First-principles data

[r2SCAN] monoclinic HfO₂, vacancy–magnesium complex (VO–MgHf) (remark: the host may rearrange around Mg_Hf–v_O(+2)): metastable (2+/+) level relative to the valence band maximum = 0.20 eV